crystal, space group, case, method, result
Sn2TeSe, -, two-dimensional structure, PBE, avg. NN distance rNN 2.817 Å; thickness between the outermost atoms 2.911 Å; a-axis length 4.405 Å; length of lattice vector b 4.578 Å; mean distance between the Sn site and its first-shell neighbors 3.023 Å
TaWMo2Se8, Pmm2, +1.5% biaxial strain in the (010) plane, PBE+D3(BJ), calculated E_gap 0.00 eV